First-principles data

Cleavage through a sheet of As on Fe sites in the (100) plane of cubic Fe [Im3̄m] (3.22 As per nm² or 1 per 4 primitive cells of the plane, neutral cell, cut between atomic planes 1.39 Å apart) was studied in r²SCAN on rescaled PBEsol geometries (remark: the same calculation in PBEsol missed its lab check), where its change in the relaxed work of separation per As atom (its segregation energy from the crystal to the new surface, negative if it embrittles) equals -1.30 eV and its relative change in the relaxed work of separation (from the pure crystal's) equals -13.4 %.